Calculated properties

## SbSiSe [C2/m], (100) surface
r2SCAN+rVV10 results
ionization potential: 4.75 eV